Calculated properties

| formula | space group | method | band gap by HSE06 [eV] |
|---|---|---|---|
| double perovskite Sr2CuIrO6 | - | HSE06 hybrid DFT | 1.77 |
| LiFeO2 | P21 | HSE06 hybrid DFT | 4.51 |